CsInBr₃ (R3̄, no. 148)
functional: HISS
theoretical E_gap: 1.39 eV

Si₃Ge₂Sn (I4̄m2, no. 119), (100)-oriented surface, 6.0 Å film, hydrogen-capped
functional: hybrid DFT (HSE06)
theoretical lowest direct band-gap energy E_dir: 1.554 eV
E_surf with the bulk solid and H₂ molecules as reference states: 0.187 J m-2

Ti3WSi8 (C222), neutral Si vacancy (next to 5 Si, 3 Ti and 2 W), 24-atom cell
functional: hybrid DFT (HSE06)
density of states within about 0.4 eV of the Fermi energy: 0.307 states/eV per atom

HfRh₄NiZn₂ (P4/mmm, no. 123)
functional: PBEsol+DMFT
largest long-lived d-shell local moment in the paramagnetic state: 0.587 μB
maximum equal-time d-shell moment: 1.153 μB

Ta₃VW₄ (P4/mmm, no. 123), (110)-oriented surface, 4.5 Å film
functional: hybrid DFT (HSE06)
remark: doubtful
density of states within about 0.2 eV of the Fermi energy: 0.887 states/eV per atom

TaVN (P3m1, no. 156), Nb incorporated on the Ta sublattice, 1 in 9
functional: DFT (PBEsol)
density of states within about 0.4 eV of the Fermi energy: 0.500 states/eV per atom

W2Rh3Zn (P4/mmm), (110) surface, 3.9 Å film
functional: HSEsol
remark: doubtful: it includes the strain energy of another functional's geometry
surface energy γ: 3.04 J m-2

MnGaGe (I4/mmm, no. 139), (001)-oriented surface, 5.7 Å film
functional: hybrid DFT (HSE06)
remark: doubtful: it includes the strain energy of another functional's geometry
surface energy γ: 0.71 J m-2

NpAs₂ (P4/nmm, no. 129)
functional: DFT (LDA)
density of states within about 0.4 eV of the Fermi energy: 1.994 states/eV per atom
spin polarization around the Fermi energy: 79.46 %
maximum spin magnetic moment on a single atom: 2.860 μB
experimental value: ordered moment 1.45 μB (ZrSiS type, for Np)

Sr4AsP3F4 (Cm)
functional: PET-MAD-S 1.6 (machine-learned potential)
ΔEf: -2.60 eV atom⁻¹

CoNiCu2 (P3m1)
functional: hybrid DFT (HSE06)
theoretical E_gap: 0.00 eV

Na₂SnI₂Cl₂ (Cmmm, no. 65)
functional: DFT (PBEsol)
cell volume per atom: 31.4 Å^3/atom

Y₃GeTe₂ (P3̄m1, no. 164)
functional: r2SCAN+SOC
remark: doubtful: it includes the strain energy of another functional's geometry
ΔEf: -1.48 eV atom⁻¹

Ga3Al2As5 (Cm)
functional: DFT (r2SCAN)
cell length a: 6.948 angstrom
unit-cell edge length b: 4.012 angstrom
unit cell dimension c: 16.52 angstrom

Mg₃TaPd₄ (P4/mmm, no. 123), Nb incorporated on the Ta sublattice, 1 in 4
functional: DFT (r2SCAN)
substitution energy E_sub: -0.07 eV

orthorhombic FeS₂, neutral Fe self-interstitial, 24-atom cell
functional: DFT (r2SCAN)
maximum atomic displacement in the host lattice: 0.261 angstrom

Ca2CuGe2 (C2/m)
functional: PET-OMAD-S (machine-learned potential)
ΔEf: -0.59 eV atom⁻¹

V12Al3Sn (Fm-3)
functional: OFR2
remark: doubtful: it includes the strain energy of another functional's geometry
enthalpy of mixing ΔH_mix from the Pm3̄n end members V₃Sn and V₃Al: 3.063 meV per atom

Mg₁₄NbBi (P6̄m2, no. 187), neutral Mg vacancy defect (next to 12 Mg), 48-atom cell, from the pure elements
functional: DFT (LDA)
remark: doubtful: it includes the strain energy of another functional's geometry
E_f: 0.62 eV

ZrIr₃B₄ (P6₃/m, no. 176)
functional: DFT (PBEsol)
density of states within about 0.4 eV of the Fermi energy: 0.276 states/eV per atom

Au₂Ag₂Ga (C2/c, no. 15)
functional: optB88-vdW
density of states within about 0.4 eV of the Fermi energy: 0.301 states/eV per atom

Cu5Zn2Al (I4/mmm)
functional: HSE12s
theoretical E_gap: 0.00 eV

Ba₆In₄O₁₀TeSe (I4/mmm, no. 139)
functional: TASK
theoretical E_gap: 1.26 eV

Al₃B₂N₅ (R3m, no. 160), neutral Al vacancy defect (site 2 of 3), 40-atom cell, from the pure elements
functional: r2SCAN+rVV10
E_f: 8.19 eV